Simulation summary

[DFT-r2SCAN] TlPbSbO6 (P312), (0001) surface, another cut: surface energy σ = 1.2 J/m²